Calculated properties

zinc blende gallium arsenide, C(i), charge 0, spin 1, about Cs symmetry, nucleus: As with 4 Ga at 2.43 to 2.45 Å, 3.48 Å from the atom with the most spin, mean of 4 alike | PBEsol on HSE06 geometries (remark: the isotropic part lacks core polarization; in a test radical the isotropic part was over 25% off the all-electron value) | ⁷⁵As isotropic hyperfine coupling constant a_iso 34.7 MHz | b(⁷⁵As) (anisotropic hf term, A∥ = a + 2b) 5.51 MHz